Simulation summary

We ran HLE17 on Ga4AlPN6 (R3) and found that its hole effective mass (harmonic mean over directions) is 1.529 m₀.
When CaRuC (P4/nmm) is calculated with PET-OMat-S (machine-learned potential), the min. optical phonon freq. at Γ (imag. as negative) is 78.78 1/cm.
When Pb4SSe2Te (R-3m) (R3m order with 40% unlike pairs) is calculated with SevenNet-l3i5 (machine-learned potential), the atomic volume is 30.6 Å^3/atom.
When AuIF6 (Immm) is calculated with PBEsol (remark: doubtful), the electron effective mass m* is 0.55 m₀.